RuAl (Pm-3m), step along [011] on the Al-ended (100) surface, unreconstructed, one layer high, from the vicinal (5 -1 1) surface with terraces 10.5 Å wide, third lowest-energy edge termination in PBEsol at midway chemical potentials, whose least coordinated atom is Al with 7 neighbours, with 1 fewer Al atom per period than the crystal and its terraces would have | RPBE on rescaled PBEsol geometries (remark: the same calculation in r2SCAN+rVV10 missed its lab check) | step formation energy per period at chemical potentials midway between the elemental limits 1938 meV | step energy per unit length at chemical potentials midway between the pure-element limits 453.7 meV/Å | step energy per repeat unit under Ru-rich conditions (Δμ_Ru = 0 relative to elemental Ru) 1308 meV | step energy per repeat unit under Al-rich conditions (Δμ_Al = 0 relative to elemental Al) 2567 meV